1. PdGeO3 (Pmma): r²SCAN+rVV10 average volume per atom 12.4 Å³ per atom
2. TbTlTe2 (R-3m): r²SCAN+rVV10 average volume per atom 34.3 Å³ per atom